Computed values

iPrOH adsorbed on hydroxylated monoclinic HfO2(-111), with 2.3 terminal OH, 2.3 bridging OH and 2.3 H2O per nm², molecular adsorption, coverage 0.76 nm⁻²
functional: r2SCAN+rVV10
shortest bond from adsorbate O to surface Hf: 2.31 angstrom
shortest H···O hydrogen-bond distance in O-H···O, adsorbate as donor: 1.75 angstrom
largest change in O–H bond distance upon adsorption: 0.024 angstrom
largest change in C–O bond distance upon adsorption: 0.023 angstrom